{"formula": "ReMoO₅", "sg": "Cc, monoclinic", "case": "pressurized to 8 GPa", "xc": "DFT (r2SCAN)", "remark": "doubtful: the average over energy may be far from the value at the Fermi level itself, and can even change the other way", "density of states within about 0.4 eV of the Fermi level [states/eV per atom]": 0.361}
{"formula": "Sn4C9Si3", "sg": "P3m1", "case": "at 8 GPa", "xc": "revTPSS", "density of states within about 0.4 eV of the Fermi level [states/eV per atom]": 0.177}
{"formula": "FeCr₂Se₄", "sg": "Fd3̄m, cubic", "case": "lattice fixed to that of FeCr₂S₄", "xc": "DFT (PBEsol)", "density of states within about 0.4 eV of the Fermi level [states/eV per atom]": 0.646, "spin polarisation near the Fermi level [%]": 53.40, "largest spin moment on one atom [μB]": 2.193, "experimental value": "unstrained FeCr2Se4 (monoclinic, C2/m): ordered moment 3.4 μB (for Fe, neutron diffraction)"}
{"formula": "NbW₃Te₈", "sg": "Pmm2, orthorhombic", "xc": "rev-vdW-DF2", "remark": "doubtful", "density of states within about 0.4 eV of the Fermi level [states/eV per atom]": 0.313}
{"formula": "RuCo₃Si₈", "sg": "R3̄m, rhombohedral", "case": "pressurized to 7.5 GPa", "xc": "DFT (PBE)", "density of states within about 0.4 eV of the Fermi level [states/eV per atom]": 0.340}
{"formula": "Fe₉PtNi₂", "sg": "P4/mmm, tetragonal", "case": "pressurized to 5 GPa", "xc": "DFT (PBEsol)", "density of states within about 0.4 eV of the Fermi level [states/eV per atom]": 1.186, "spin polarisation near the Fermi level [%]": -28.05, "largest spin moment on one atom [μB]": 2.500}
{"formula": "RhPtO4", "sg": "Pmmm", "case": "-2.4% biaxial strain in the (001) plane", "xc": "DFT (PBE)", "density of states within about 0.4 eV of the Fermi level [states/eV per atom]": 0.519, "energy relative to the unstrained cell [meV/atom]": 23.68, "mean in-plane stress, positive in tension [GPa]": -15.11}
{"formula": "Sn₄SSe₅Te₂", "sg": "P3m1, trigonal", "case": "+3% (0001) biaxial strain", "xc": "revTPSS", "density of states within about 0.4 eV of the Fermi level [states/eV per atom]": 0.281}